DFT results

## rutile HfO₂, neutral Oᵢ center, Hf-rich environment, 24 atoms per supercell
MACE-MPA-0 (machine-learned potential) results
defect formation energy: 7.20 eV

## HPN₂ [P2₁2₁2₁, No. 19], neutral V_N center (2-fold site), 32 atoms per supercell, pure elements as reference
GGA-PBEsol results
defect formation energy: 3.18 eV

## Ag₂AlAsS₄ [P1, No. 1], neutral V_S center (site 2 of 4), 32 atoms per supercell, pure elements as reference
HSE06 hybrid DFT results
remark: doubtful: it includes the strain energy of another functional's geometry
defect formation energy: 1.63 eV

## Sc2VRh5B2 [P4/mbm], neutral V-on-Rh antisite (14-fold site), 40-atom cell, from the pure elements
GGA-PBEsol results
defect formation energy: 0.83 eV